r2SCAN run on low quartz (SiO₂), Ge(Si)-V(O), net spin 1 μB at charge +1 and 0 μB at charge 0, in a metastable form at charge 0 (remark: one charge is never the lowest (negative U)) finished: mass-weighted displacement ΔQ between the charge states (+1/0) = 3.34 amu^½ Å, largest displacement of an atom between the charge states (+1/0) = 0.35 Å
r2SCAN run on Mo (Im-3m), cleavage through a sheet of Pt on Mo sites in the (100) plane, 2.52 Pt per nm² or 1 per 4 primitive cells of the plane, neutral cell, cut between atomic planes 1.58 Å apart (remark: r2SCAN probably overstates the clean faces' magnetism) finished: rigid separation energy (rigidly separated, far apart) = 6.672 J/m²